First-principles data

formula; symmetry; functional; result
trigonal VSnS₃Se; #156; PBE+D3(BJ); "lattice constant a 3.503 Å; lattice constant c 11.60 Å; density 4.645 g/cm³; mean distance to the nearest neighbour 2.488 Å"
Al6Sb5As; Pm; PET-OMAD-S (machine-learned potential); "shear modulus (Hill average) 29.42 GPa; Young's modulus (Hill average) 74.57 GPa"